With CHGNet 0.3.0 (machine-learned potential), we obtain for C11b NbSi₂ (+6.75% shear strain between [100] and [001]) a ΔE vs. the undeformed cell of -3.532 meV/atom and a tangential stress of 0.844 GPa.

Calculations on TaMoS₂Se₂ (P6̄m2) with r²SCAN+rVV10 yield a density of states within about 0.2 eV of the Fermi energy of 0.454 states/eV per atom.